Calculated properties

With revPBE+D3(BJ), we obtain for HgI2-type ZnCl₂ a Hill shear modulus of 10.69 GPa, a Young's modulus E in the Hill approximation of 27.51 GPa, a C11 of 60.47 GPa, a C12 of 2.40 GPa and a C13 of 14.89 GPa.
With MACE-MPA-0 (machine-learned potential), we obtain for L12 Ni₃Au a Hill shear modulus of 75.77 GPa, a Young's modulus E in the Hill approximation of 198.4 GPa, a C11 of 234.2 GPa, a C12 of 142.8 GPa, a C44 of 106.3 GPa and a ν (Hill average) of 0.309.
Calculations on HfNbN₂ (No. 164) with SevenNet-0 (machine-learned potential) yield a Hill shear modulus of 103.1 GPa, a Young's modulus E in the Hill approximation of 277.4 GPa, a C11 of 400.8 GPa, a C12 of 240.0 GPa, a C13 of 226.3 GPa and a C33 of 512.0 GPa.
Calculations on Si₃GeSn₂ (No. 8) with MACE-MPA-0 (machine-learned potential) yield a Hill shear modulus of 25.66 GPa and a Young's modulus E in the Hill approximation of 67.82 GPa.
Calculations on SnSi3 (P3m1) with DFT (LDA) yield a Hill shear modulus of 48.37 GPa, a Young's modulus E in the Hill approximation of 120.2 GPa, a C11 of 146.4 GPa, a C12 of 51.16 GPa, a C13 of 31.34 GPa and a C33 of 182.2 GPa.
Calculations on InGa₅Al₂Sb₈ (No. 8) with PET-OMat-S+D3(BJ) (machine-learned potential) yield a Hill shear modulus of 26.14 GPa, a Young's modulus E in the Hill approximation of 66.80 GPa, a ν (Hill average) of 0.278, an empirical Vickers hardness estimate of 3.947 GPa, a longitudinal sound velocity v_l (polycrystalline) of 4.035 km/s and a transverse elastic wave velocity in the polycrystal of 2.239 km/s.
Calculations on Sn6S3Se2Te (P2/m) with PET-OMat-S (machine-learned potential) yield a Hill shear modulus of 22.07 GPa and a Young's modulus E in the Hill approximation of 57.53 GPa.
Calculations on NaMnF₃ (No. 221) with MACE-MPA-0 (machine-learned potential) yield a Hill shear modulus of 25.87 GPa, a Young's modulus E in the Hill approximation of 68.20 GPa, a highest Gamma-point phonon wavenumber of the calculated cell of 512.7 cm⁻¹, a ν (Hill average) of 0.318, a longitudinal sound velocity v_l (polycrystalline) of 5.684 km/s and a transverse elastic wave velocity in the polycrystal of 2.936 km/s.
With rigid-ion Morse (force field), we obtain for ordered Mg₀.₅Zn₀.₅O (No. 122) a Hill shear modulus of 33.79 GPa, a Young's modulus E in the Hill approximation of 93.59 GPa, a C11 of 152.9 GPa, a C12 of 126.8 GPa, a C13 of 127.1 GPa and a C33 of 152.3 GPa.
With MACE-MPA-0 (machine-learned potential), we obtain for zinc-blende ScN (F-43m) a Hill shear modulus of 40.68 GPa, a Young's modulus E in the Hill approximation of 111.4 GPa, a C11 of 174.6 GPa, a C12 of 125.4 GPa, a C44 of 57.00 GPa and a ν (Hill average) of 0.369.
Calculations on Ba₄Cu₂P₃Cl₃ (No. 12) with SevenNet-l3i5 (machine-learned potential) (remark: doubtful: it relaxed to a cell whose proportions differ from the given one's by over 8%) yield a Hill shear modulus of 9.87 GPa and a Young's modulus E in the Hill approximation of 25.19 GPa.
Calculations on ilmenite-type MgSnO₃ with DFT (LDA) yield a Hill shear modulus of 83.64 GPa, a Young's modulus E in the Hill approximation of 214.4 GPa, a C11 of 307.7 GPa, a C12 of 133.8 GPa and a C13 of 91.74 GPa.